Q: What does r²SCAN give for KTaSiO5 (P41)?
A: The net magnetic moment μ is 0.00 Bohr magnetons per atom.